Relaxed structures from a DFT study of one Cr atom on free-standing monolayer 1H-MoS2 with one S vacancy in the upper face, at 4% biaxial tension

They can include metastable forms and reference structures, such as a clean host or a free molecule. Learned potentials proposed many of the starting structures, and made any amorphous part.

A slab (CrMo27S53, net moment 2 μB), relaxed in r2SCAN+rVV10:
81
Lattice="14.8468 8.5718 0 -14.8468 8.5718 0 0 0 17" pbc="T T F"
S -0.001 0.017 6.8
S -4.953 2.879 6.827
S -1.66 2.918 6.775
S 1.658 2.918 6.775
S 4.951 2.879 6.827
S -9.887 5.718 6.825
S -6.589 5.73 6.836
S -3.3 5.735 6.841
S -0.001 5.748 6.835
S 3.298 5.735 6.841
S 6.587 5.73 6.836
S 9.885 5.717 6.825
S -11.488 8.556 6.752
S -8.226 8.583 6.825
S -4.938 8.59 6.846
S 4.935 8.59 6.846
S 8.224 8.583 6.825
S 11.486 8.556 6.752
S -6.597 11.442 6.837
S -3.289 11.45 6.848
S 3.287 11.45 6.848
S 6.594 11.442 6.837
S -1.632 14.301 6.812
S 1.63 14.301 6.812
S -1.647 8.597 6.852
S 1.645 8.597 6.852
S -0.001 11.453 6.855
Mo -13.132 9.543 8.213
Mo 13.13 9.544 8.213
Mo -3.298 3.821 8.346
Mo -0.001 3.817 8.323
Mo 3.296 3.821 8.346
Mo -11.552 6.689 8.318
Mo -8.243 6.682 8.347
Mo 8.241 6.682 8.346
Mo 11.55 6.689 8.318
Mo -9.889 9.532 8.327
Mo 9.887 9.532 8.327
Mo -0.001 15.286 8.324
Mo -6.599 3.824 8.351
Mo 6.597 3.824 8.351
Mo -4.945 6.682 8.362
Mo -1.65 6.684 8.362
Mo 1.648 6.684 8.362
Mo 4.942 6.682 8.362
Mo -6.595 9.539 8.357
Mo -3.295 9.547 8.369
Mo -0.001 9.548 8.374
Mo 3.293 9.547 8.369
Mo 6.592 9.539 8.357
Mo -4.95 12.397 8.355
Mo -1.644 12.416 8.366
Mo 1.642 12.416 8.366
Mo 4.948 12.398 8.355
S -1.61 2.783 9.83
S 1.609 2.783 9.83
S -11.587 8.585 9.816
S 11.585 8.585 9.816
S -4.946 2.86 9.856
S 4.944 2.86 9.856
S -9.908 5.74 9.854
S -6.601 5.728 9.872
S -3.294 5.717 9.876
S -0.001 5.71 9.863
S 3.292 5.717 9.876
S 6.599 5.728 9.872
S 9.906 5.74 9.854
S -8.254 8.586 9.864
S -4.948 8.588 9.881
S -1.65 8.588 9.888
S 1.648 8.588 9.888
S 4.946 8.589 9.881
S 8.252 8.586 9.863
S -6.601 11.445 9.873
S 6.599 11.446 9.873
S -3.299 11.461 9.881
S -0.001 11.461 9.888
S 3.297 11.461 9.881
S -1.634 14.375 9.85
S 1.632 14.376 9.85
Cr 0 0.51 10.248

A slab (CrMo27S53), relaxed in r2SCAN+rVV10:
81
Lattice="14.8468 8.5718 0 -14.8468 8.5718 0 0 0 17" pbc="T T F"
Cr 13.316 7.689 6.432
S -1.672 2.954 7.441
S 11.4 8.595 7.384
S -1.703 14.148 7.384
S 1.722 14.219 7.442
S -4.981 2.89 7.512
S 4.969 2.869 7.52
S 1.697 2.953 7.458
S -9.873 5.706 7.516
S -6.597 5.719 7.524
S -3.309 5.74 7.516
S 0.005 5.741 7.516
S 3.311 5.748 7.516
S 6.582 5.715 7.515
S 9.85 5.687 7.484
S -11.441 8.566 7.458
S -8.214 8.566 7.516
S -4.951 8.558 7.526
S -1.651 8.562 7.522
S 1.654 8.571 7.524
S 4.936 8.577 7.526
S 8.185 8.576 7.502
S -6.606 11.415 7.515
S -3.328 11.373 7.502
S 0.012 11.385 7.512
S 3.316 11.409 7.516
S 6.589 11.433 7.522
S 0.078 0.045 7.744
Mo -1.794 1.041 8.877
Mo 1.833 1.059 8.924
Mo 0.004 15.07 8.877
Mo -6.611 3.819 9.038
Mo -3.305 3.836 9.018
Mo 0.009 3.825 9.008
Mo 3.312 3.849 9.028
Mo 6.606 3.815 9.035
Mo 11.516 6.649 8.955
Mo -11.53 6.668 9.008
Mo -8.235 6.668 9.041
Mo -4.951 6.665 9.048
Mo -1.653 6.67 9.039
Mo 1.657 6.678 9.041
Mo 4.949 6.677 9.045
Mo 8.229 6.668 9.019
Mo -9.857 9.516 9.028
Mo -6.59 9.52 9.045
Mo -3.305 9.506 9.041
Mo 0.001 9.509 9.038
Mo 3.296 9.524 9.049
Mo 6.579 9.529 9.041
Mo 9.835 9.532 9.003
Mo -1.674 12.324 9.003
Mo -4.958 12.365 9.019
Mo 1.669 12.364 9.018
Mo 4.95 12.377 9.039
S -1.639 2.823 10.501
S 1.661 2.857 10.525
S 4.956 2.862 10.543
S -9.903 5.72 10.544
S 0.002 5.708 10.544
S 9.905 5.719 10.51
S -11.543 8.582 10.525
S 8.233 8.572 10.547
S 11.55 8.571 10.454
S -3.307 11.416 10.547
S -0.005 11.428 10.535
S 9.894 11.426 10.535
S -1.65 14.29 10.454
S 1.625 14.314 10.501
S -6.6 5.712 10.567
S -3.298 5.711 10.56
S 3.305 5.729 10.564
S 6.604 5.718 10.556
S -8.233 8.57 10.564
S -4.948 8.565 10.568
S -1.65 8.565 10.563
S 1.647 8.572 10.567
S 4.943 8.577 10.568
S -6.593 11.432 10.556
S 3.297 11.433 10.56
S 6.592 11.433 10.563

A slab (CrMo27S53, net moment 2 μB), relaxed in r2SCAN+rVV10:
81
Lattice="14.8468 8.5718 0 -14.8468 8.5718 0 0 0 17" pbc="T T F"
Cr 0.002 15.243 6.289
S -1.676 2.905 7.607
S 1.664 2.882 7.62
S -11.516 8.583 7.62
S 11.495 8.571 7.615
S 1.742 14.234 7.584
S -1.736 14.252 7.591
S -0.009 0.039 7.696
S -4.957 2.868 7.662
S 4.95 2.862 7.669
S -9.862 5.713 7.661
S -6.587 5.718 7.668
S -3.304 5.731 7.661
S -0.001 5.72 7.66
S 3.298 5.718 7.665
S 6.584 5.711 7.671
S 9.86 5.712 7.662
S -8.234 8.574 7.665
S -4.952 8.574 7.671
S -1.655 8.571 7.662
S 1.653 8.566 7.662
S 4.949 8.563 7.67
S 8.227 8.57 7.663
S -6.607 11.429 7.672
S -3.319 11.414 7.66
S 0.002 11.415 7.65
S 3.324 11.403 7.656
S 6.604 11.426 7.667
Mo -1.716 1.016 9.083
Mo 1.694 0.984 9.113
Mo 0.037 15.166 9.077
Mo -6.597 3.814 9.184
Mo -3.297 3.826 9.171
Mo -0.002 3.796 9.16
Mo 3.291 3.812 9.178
Mo 6.592 3.81 9.19
Mo -11.524 6.683 9.155
Mo -8.232 6.67 9.184
Mo -4.945 6.671 9.189
Mo -1.652 6.67 9.179
Mo 1.648 6.666 9.18
Mo 4.941 6.662 9.191
Mo 8.229 6.666 9.185
Mo 11.513 6.687 9.159
Mo -9.893 9.522 9.174
Mo -6.599 9.526 9.191
Mo -3.302 9.524 9.185
Mo 0.001 9.521 9.171
Mo 3.303 9.516 9.184
Mo 6.594 9.523 9.188
Mo 9.885 9.526 9.167
Mo -4.958 12.382 9.183
Mo -1.658 12.367 9.157
Mo 1.669 12.358 9.157
Mo 4.957 12.377 9.179
S -1.627 14.329 10.627
S 1.657 14.311 10.643
S -1.631 2.832 10.671
S 1.619 2.819 10.676
S -4.942 2.857 10.69
S 4.938 2.852 10.698
S -9.892 5.722 10.688
S -6.591 5.715 10.707
S -3.293 5.716 10.703
S -0.002 5.7 10.686
S 3.286 5.708 10.705
S 6.588 5.712 10.711
S 9.889 5.724 10.694
S -11.585 8.569 10.671
S -8.251 8.573 10.705
S -4.947 8.576 10.709
S -1.645 8.574 10.698
S 1.644 8.57 10.698
S 4.946 8.568 10.708
S 8.247 8.574 10.701
S 11.579 8.591 10.66
S -6.601 11.432 10.708
S -3.295 11.436 10.696
S 0.002 11.436 10.677
S 3.302 11.425 10.695
S 6.601 11.431 10.704

A slab (CrMo27S53), relaxed in r2SCAN+rVV10:
81
Lattice="14.8468 8.5718 0 -14.8468 8.5718 0 0 0 17" pbc="T T F"
S 0.004 0.003 6.8
S 1.665 2.844 6.813
S -4.951 2.86 6.827
S -1.647 2.929 6.752
S -9.875 5.714 6.826
S -6.592 5.722 6.837
S -3.302 5.74 6.825
S 0.01 5.735 6.825
S 3.306 5.706 6.848
S 9.888 5.709 6.836
S -11.551 8.592 6.813
S -8.253 8.582 6.848
S -4.952 8.585 6.847
S -1.65 8.584 6.836
S 1.659 8.574 6.837
S 4.959 8.563 6.847
S 8.25 8.572 6.841
S 11.509 8.561 6.775
S -3.298 11.43 6.841
S 0.001 11.427 6.827
S 3.32 11.414 6.825
S 6.609 11.423 6.836
S -1.679 14.259 6.775
S 1.713 14.253 6.752
S 4.947 2.857 6.856
S 6.598 5.71 6.853
S -6.603 11.431 6.853
Mo -1.681 1.011 8.212
Mo 0.035 15.183 8.213
Mo 1.627 0.94 8.325
Mo -3.292 3.825 8.327
Mo 0.002 3.807 8.318
Mo -11.549 6.67 8.318
Mo -1.647 6.676 8.347
Mo 11.561 6.675 8.323
Mo 9.909 9.528 8.347
Mo -1.642 12.389 8.347
Mo 1.667 12.38 8.327
Mo 4.958 12.38 8.347
Mo -6.592 3.813 8.352
Mo 3.292 3.798 8.367
Mo 6.597 3.809 8.375
Mo -8.243 6.67 8.356
Mo -4.945 6.675 8.357
Mo 1.655 6.67 8.356
Mo 4.951 6.662 8.37
Mo 8.253 6.669 8.362
Mo -9.912 9.524 8.367
Mo -6.602 9.529 8.37
Mo -3.296 9.533 8.363
Mo 0.006 9.529 8.352
Mo 3.308 9.524 8.357
Mo 6.608 9.523 8.363
Mo -4.945 12.385 8.362
S -1.623 2.828 9.816
S 11.652 8.586 9.83
S 1.638 14.324 9.816
S -1.586 14.371 9.83
S 1.599 2.809 9.851
S -4.931 2.864 9.856
S 4.94 2.852 9.889
S -9.906 5.721 9.855
S -6.593 5.716 9.873
S -3.29 5.714 9.864
S 0.001 5.705 9.855
S 3.291 5.708 9.882
S 6.604 5.718 9.888
S 9.922 5.729 9.863
S -11.615 8.552 9.851
S -8.258 8.568 9.882
S -4.945 8.576 9.881
S -1.642 8.576 9.873
S 1.654 8.576 9.873
S 4.954 8.573 9.881
S 8.268 8.577 9.876
S -6.594 11.433 9.888
S -3.285 11.444 9.876
S 0.015 11.442 9.856
S 3.304 11.438 9.864
S 6.606 11.435 9.873
Cr 14.419 8.326 10.248

A slab (CrMo27S53, net moment 4 μB), relaxed in r2SCAN+rVV10:
81
Lattice="14.8468 8.5718 0 -14.8468 8.5718 0 0 0 17" pbc="T T F"
S 1.654 3.147 6.859
S -9.682 5.59 6.937
S -1.899 14.136 6.858
S -4.926 2.843 7.026
S -1.657 2.918 6.98
S 4.951 2.87 7.002
S -6.53 5.686 7.022
S -3.285 5.729 7.012
S 6.574 5.718 7.007
S 9.814 5.682 7.004
S -0.015 5.803 7.004
S 3.319 5.821 6.989
S -11.521 8.52 6.998
S -4.968 8.545 7.014
S 11.492 8.547 6.98
S -8.239 8.554 7.016
S -1.666 8.59 7.007
S 1.654 8.614 7.007
S 4.962 8.6 7.014
S 8.243 8.551 7.012
S -6.634 11.403 7.007
S -3.383 11.358 6.988
S -0.011 11.419 7.002
S 3.319 11.428 7.015
S 6.657 11.382 7.022
S 1.708 14.287 6.998
S -0.022 0.011 7.206
Mo 1.778 1.405 8.412
Mo -0.327 14.899 8.411
Mo -1.766 1.02 8.465
Mo -6.556 3.785 8.545
Mo -3.277 3.833 8.533
Mo 6.579 3.811 8.524
Mo 0.009 3.9 8.504
Mo 3.317 3.929 8.496
Mo -11.168 6.447 8.526
Mo -8.169 6.627 8.542
Mo -4.92 6.656 8.543
Mo -1.656 6.708 8.531
Mo 1.654 6.728 8.522
Mo 4.952 6.709 8.53
Mo 8.209 6.651 8.532
Cr -13.17 7.603 8.479
Mo -9.883 9.524 8.515
Mo -6.612 9.503 8.535
Mo -3.335 9.5 8.53
Mo -0.012 9.539 8.524
Mo 3.311 9.545 8.535
Mo 6.622 9.503 8.543
Mo 9.888 9.492 8.533
Mo -5 12.346 8.522
Mo -1.745 12.305 8.495
Mo 5.023 12.332 8.542
Mo 1.657 12.367 8.514
Mo -3.373 15.185 8.505
S -1.619 2.858 10.028
S 4.931 2.87 10.023
S 9.84 5.683 10.039
S -0.002 5.78 10.039
S 3.307 5.791 10.044
S 11.563 8.544 10.027
S -11.638 8.555 9.986
S -8.259 8.566 10.05
S 1.646 8.608 10.048
S -6.633 11.413 10.048
S -3.363 11.382 10.044
S -0.021 11.437 10.023
S 3.298 11.44 10.05
S 1.619 14.371 9.986
S -4.911 2.835 10.051
S 1.662 3.047 10.064
S -9.702 5.601 10.142
S -6.53 5.689 10.068
S -3.273 5.723 10.062
S 6.572 5.71 10.052
S 8.253 8.543 10.062
S -4.964 8.556 10.061
S -1.66 8.596 10.052
S 4.955 8.591 10.061
S 6.654 11.381 10.068
S -1.807 14.18 10.064

A slab (CrMo27S53), relaxed in r2SCAN+rVV10:
81
Lattice="14.8468 8.5718 0 -14.8468 8.5718 0 0 0 17" pbc="T T F"
S -0.001 16.363 6.398
S -1.81 14.188 7.338
S 1.808 14.188 7.338
S -0.001 11.41 7.444
S -1.664 2.846 7.477
S 1.661 2.846 7.477
S -9.831 5.713 7.476
S -6.583 5.721 7.51
S -3.308 5.732 7.508
S -0.001 5.699 7.515
S 3.306 5.732 7.508
S 6.581 5.721 7.51
S 9.829 5.712 7.476
S -11.468 8.623 7.515
S -8.216 8.585 7.516
S -4.948 8.578 7.504
S -1.652 8.566 7.491
S 1.65 8.566 7.491
S 4.945 8.578 7.504
S 8.214 8.585 7.516
S 11.466 8.623 7.515
S -9.878 11.437 7.538
S -6.613 11.431 7.505
S -3.336 11.403 7.467
S 3.334 11.403 7.467
S 6.611 11.431 7.505
S 9.876 11.437 7.538
Cr -0.001 0.978 7.552
Mo -0.001 15.166 8.563
Mo -11.499 6.676 8.948
Mo 11.497 6.676 8.948
Mo -1.673 12.38 8.937
Mo 1.671 12.38 8.937
Mo -6.608 3.825 9.038
Mo -0.001 3.791 9.03
Mo 6.606 3.825 9.038
Mo -3.318 3.851 9.042
Mo 3.316 3.851 9.042
Mo -8.218 6.675 9.024
Mo -4.945 6.684 9.03
Mo -1.653 6.674 9.021
Mo 1.651 6.674 9.021
Mo 4.943 6.684 9.03
Mo 8.216 6.675 9.024
Mo -6.58 9.533 9.033
Mo -3.296 9.529 9.011
Mo -0.001 9.531 8.994
Mo 3.294 9.529 9.011
Mo 6.578 9.533 9.033
Mo -4.961 12.381 9.003
Mo 4.959 12.381 9.003
Mo -1.896 1.097 9.12
Mo 1.894 1.097 9.12
Mo -9.835 9.522 9.065
Mo 9.833 9.522 9.065
S -1.566 14.393 10.319
S 1.564 14.393 10.319
S -0.001 5.716 10.535
S 9.899 5.715 10.506
S -4.928 8.59 10.547
S -1.639 8.59 10.528
S 1.637 8.59 10.528
S 4.926 8.59 10.547
S -6.583 11.443 10.547
S 6.581 11.443 10.547
S -3.282 11.457 10.507
S -0.001 11.474 10.472
S 3.28 11.457 10.507
S 4.945 14.287 10.506
S -4.971 2.879 10.561
S -1.687 2.926 10.602
S 1.685 2.926 10.602
S 4.969 2.878 10.561
S -6.592 5.728 10.555
S -3.307 5.749 10.553
S 3.305 5.749 10.553
S 6.59 5.728 10.555
S -11.468 8.491 10.585
S 11.466 8.491 10.585
S -8.195 8.565 10.566
S 8.193 8.565 10.566

A slab (CrMo27S53), relaxed in r2SCAN+rVV10:
81
Lattice="14.8468 8.5718 0 -14.8468 8.5718 0 0 0 17" pbc="T T F"
S 11.486 8.545 6.749
S -0.001 0.005 6.798
S -4.953 2.869 6.824
S -1.66 2.908 6.772
S 1.658 2.906 6.773
S 4.951 2.869 6.824
S -9.887 5.707 6.823
S -6.59 5.72 6.833
S -3.3 5.725 6.838
S -0.001 5.737 6.832
S 3.298 5.724 6.838
S 6.587 5.72 6.833
S 9.885 5.707 6.823
S -11.489 8.546 6.75
S -8.227 8.573 6.822
S -4.938 8.58 6.843
S -1.647 8.586 6.849
S 1.645 8.586 6.848
S 4.936 8.579 6.843
S 8.224 8.573 6.822
S -6.596 11.432 6.834
S -3.289 11.439 6.845
S 3.287 11.44 6.845
S 6.594 11.432 6.834
S -1.631 14.291 6.81
S 1.63 14.291 6.81
S -0.001 11.442 6.852
Mo -13.134 9.532 8.212
Mo 13.131 9.533 8.209
Mo -6.599 3.814 8.348
Mo -3.298 3.81 8.343
Mo -0.001 3.807 8.319
Mo 3.296 3.81 8.343
Mo 6.597 3.814 8.348
Mo -11.552 6.678 8.316
Mo -8.243 6.672 8.344
Mo 8.241 6.672 8.344
Mo 11.55 6.678 8.316
Mo -9.89 9.522 8.324
Mo 9.887 9.522 8.324
Mo -0.001 15.275 8.323
Mo -4.944 6.671 8.359
Mo -1.65 6.674 8.358
Mo 1.648 6.674 8.358
Mo 4.942 6.671 8.359
Mo -6.595 9.528 8.354
Mo -3.295 9.537 8.366
Mo -0.001 9.538 8.371
Mo 3.293 9.537 8.366
Mo 6.592 9.528 8.353
Mo -4.95 12.387 8.352
Mo -1.644 12.405 8.364
Mo 1.642 12.405 8.364
Mo 4.948 12.387 8.352
S -1.61 2.772 9.827
S 1.608 2.772 9.828
S -11.587 8.575 9.814
S 11.586 8.575 9.813
S -1.634 14.365 9.848
S 1.632 14.364 9.848
S -9.908 5.73 9.852
S -6.601 5.717 9.869
S -3.294 5.707 9.872
S -0.001 5.699 9.859
S 3.292 5.707 9.872
S 6.598 5.717 9.869
S 9.906 5.73 9.852
S -8.254 8.575 9.861
S -4.948 8.578 9.878
S -1.65 8.577 9.884
S 1.648 8.577 9.884
S 4.946 8.578 9.877
S 8.252 8.575 9.86
S -9.903 11.422 9.853
S -6.601 11.435 9.87
S 6.599 11.435 9.87
S 9.901 11.422 9.853
S -3.299 11.45 9.879
S -0.001 11.45 9.885
S 3.297 11.45 9.878
Cr -0.006 0.504 10.251

A slab (CrMo27S53, net moment 2 μB), relaxed in r2SCAN+rVV10:
81
Lattice="14.8468 8.5718 0 -14.8468 8.5718 0 0 0 17" pbc="T T F"
S 0.005 0.003 6.8
S 1.665 2.844 6.814
S -4.951 2.86 6.828
S -1.647 2.93 6.752
S -9.875 5.714 6.826
S -6.592 5.722 6.838
S -3.302 5.74 6.825
S 0.011 5.735 6.826
S 3.306 5.705 6.849
S 9.888 5.709 6.836
S -11.552 8.592 6.814
S -8.253 8.583 6.849
S -4.952 8.585 6.847
S -1.65 8.584 6.837
S 1.659 8.574 6.838
S 4.959 8.563 6.847
S 8.249 8.572 6.842
S 11.508 8.561 6.775
S -3.298 11.431 6.842
S 0.001 11.427 6.828
S 3.32 11.414 6.825
S 6.609 11.423 6.837
S -1.679 14.259 6.775
S 1.714 14.252 6.752
S 4.947 2.857 6.857
S 6.598 5.71 6.853
S -6.603 11.431 6.853
Mo -1.681 1.011 8.212
Mo 0.036 15.183 8.212
Mo 1.626 0.94 8.327
Mo -3.292 3.825 8.327
Mo 0.001 3.807 8.319
Mo -11.549 6.67 8.319
Mo -1.647 6.676 8.347
Mo 11.56 6.675 8.323
Mo 9.908 9.528 8.347
Mo -1.641 12.39 8.347
Mo 1.667 12.38 8.327
Mo 4.958 12.38 8.347
Mo -6.592 3.813 8.352
Mo 3.292 3.798 8.368
Mo 6.597 3.809 8.375
Mo -8.243 6.671 8.356
Mo -4.945 6.676 8.357
Mo 1.655 6.67 8.356
Mo 4.95 6.662 8.37
Mo 8.253 6.669 8.363
Mo -9.913 9.524 8.368
Mo -6.602 9.529 8.37
Mo -3.296 9.533 8.363
Mo 0.006 9.529 8.352
Mo 3.308 9.524 8.357
Mo 6.608 9.523 8.363
Mo -4.945 12.385 8.363
S -1.623 2.828 9.816
S 11.653 8.586 9.83
S 1.638 14.324 9.816
S -1.585 14.372 9.83
S 1.599 2.809 9.852
S -4.931 2.864 9.856
S 4.94 2.852 9.89
S -9.906 5.721 9.855
S -6.593 5.716 9.873
S -3.29 5.715 9.864
S 0.001 5.705 9.855
S 3.291 5.708 9.883
S 6.604 5.718 9.889
S 9.922 5.729 9.863
S -11.615 8.552 9.852
S -8.258 8.568 9.883
S -4.945 8.577 9.882
S -1.642 8.576 9.873
S 1.654 8.576 9.874
S 4.954 8.573 9.882
S 8.268 8.577 9.877
S -6.594 11.433 9.889
S -3.285 11.445 9.877
S 0.015 11.442 9.857
S 3.304 11.438 9.864
S 6.606 11.435 9.873
Cr 14.413 8.321 10.248

A slab (CrMo27S53, net moment 2 μB), relaxed in r2SCAN+rVV10:
81
Lattice="14.8468 8.5718 0 -14.8468 8.5718 0 0 0 17" pbc="T T F"
Cr -0.004 1.856 6.353
S -1.736 2.922 7.49
S 1.731 2.921 7.486
S -11.476 8.544 7.521
S 11.475 8.546 7.523
S -1.677 14.228 7.547
S 1.676 14.228 7.547
S -6.606 5.713 7.604
S -3.329 5.744 7.589
S -0.001 5.747 7.568
S 3.326 5.743 7.587
S 6.605 5.713 7.603
S -8.228 8.562 7.596
S -4.954 8.574 7.608
S -1.655 8.578 7.599
S 1.654 8.578 7.598
S 4.953 8.573 7.607
S 8.227 8.563 7.598
S -9.859 11.429 7.592
S -6.592 11.42 7.604
S -3.31 11.41 7.6
S 0 11.413 7.602
S 3.309 11.409 7.6
S 6.591 11.42 7.605
S 9.857 11.43 7.595
S -4.962 14.269 7.597
S 4.96 14.268 7.597
S -0.003 17.064 7.64
Mo -0.001 3.817 9.04
Mo -13.097 9.524 8.977
Mo 13.094 9.524 8.98
Mo -0.001 15.127 9.035
Mo -3.338 3.832 9.092
Mo 3.334 3.83 9.089
Mo -8.249 6.663 9.119
Mo -4.959 6.672 9.123
Mo -1.657 6.669 9.102
Mo 1.655 6.669 9.102
Mo 4.957 6.67 9.122
Mo 8.247 6.663 9.119
Mo -9.884 9.51 9.098
Mo -6.598 9.52 9.127
Mo -3.303 9.519 9.126
Mo 0 9.516 9.12
Mo 3.302 9.518 9.125
Mo 6.596 9.52 9.128
Mo 9.882 9.511 9.1
Mo -8.236 12.378 9.119
Mo -4.949 12.37 9.121
Mo -1.661 12.365 9.11
Mo 1.66 12.365 9.109
Mo 4.947 12.369 9.121
Mo 8.233 12.378 9.12
Mo -3.295 15.233 9.087
Mo 3.293 15.232 9.087
S -1.641 2.815 10.531
S 1.638 2.813 10.529
S -6.607 5.712 10.642
S -3.304 5.712 10.629
S 0 5.684 10.594
S 3.301 5.71 10.627
S 6.604 5.71 10.641
S -11.592 8.563 10.587
S -8.256 8.567 10.638
S -4.952 8.569 10.647
S -1.649 8.559 10.637
S 1.648 8.559 10.636
S 4.95 8.568 10.647
S 8.254 8.566 10.639
S 11.59 8.564 10.589
S -9.898 11.422 10.62
S -6.596 11.426 10.645
S -3.3 11.424 10.643
S 0 11.425 10.63
S 3.298 11.423 10.642
S 6.594 11.425 10.646
S 9.894 11.424 10.622
S -4.935 14.287 10.624
S -1.636 14.309 10.606
S 1.635 14.308 10.605
S 4.933 14.287 10.623
